Task: estimate the WC result for Zr3NO (R-3, rhombohedral).
Answer: density of states within about 0.2 eV of the Fermi energy 0.497 states/eV per atom

Task: estimate the r²SCAN+rVV10 result for Zn2Ni6Ge (P-62m, hexagonal).
Answer: density of states within about 0.2 eV of the Fermi energy 0.705 states/eV per atom

Task: estimate the DFT (PBEsol) result for a (001) slab of Ni4MgAs2 (P4_2/mnm, tetragonal) (7.3 Å film).
Answer: density of states within about 0.2 eV of the Fermi energy 0.913 states/eV per atom

Task: estimate the DFT (PBEsol) result for a (110) slab of ordered CoGa0.5Al0.5 (Fm-3m, cubic) (8.0 Å film).
Answer: density of states within about 0.2 eV of the Fermi energy 0.793 states/eV per atom

Q: What does HSEsol give for a (100) slab of SnNi2LaP (P4/nmm, tetragonal) (6.4 Å film)?
A: The density of states within about 0.2 eV of the Fermi energy is 0.356 states/eV per atom.

Task: estimate the HSE06 hybrid DFT result for the (110) surface of Fr2NbBr6 (Fm-3m) (7.6 Å film).
Answer: density of states within about 0.2 eV of the Fermi energy 0.585 states/eV per atom

Task: estimate the HSE06 hybrid DFT result for the (100) surface of UPS (P4/nmm) (14.8 Å film).
Answer: density of states within about 0.2 eV of the Fermi energy 0.172 states/eV per atom, spin polarization P close to the Fermi level 31.97 % and maximum atom-resolved spin moment 2.282 Bohr magnetons

Q: What does optPBE-vdW give for a (111) slab of TaCs2I6 (Fm-3m, cubic) (19.7 Å film)?
A: The density of states within about 0.2 eV of the Fermi energy is 1.122 states/eV per atom.